Calculated properties

WMo3S8 (P-6m2)
functional: PBE+D3(BJ)
electron band mass: 0.58 m0

cubic LaAlO3 (Pm-3m), +1.5% uniaxial strain along [110]
functional: r²SCAN+D3(BJ)
electron band mass: 0.54 m0

ZnCO3 (R-3c), on the lattice of CdCO3
functional: GLLB-SC
electron band mass: 0.60 m0

GeO8SiSn2 (Pmmm)
functional: mBJ
electron band mass: 0.28 m0

natrite (sodium carbonate), +0.75% biaxial strain parallel to (001)
functional: GGA-PBE
electron band mass: 0.61 m0

As3O14PSi2 (P1), -2% biaxial strain parallel to (001)
functional: GGA-PBEsol
electron band mass: 0.51 m0

stannite Ag2S4SiZn
functional: GGA-PBE
electron band mass: 0.19 m0

As2Ba2LiNa (P-62m), (10-10) in-plane biaxial strain of +3%, no out-of-plane cell relaxation
functional: GGA-PBE
electron band mass: 0.14 m0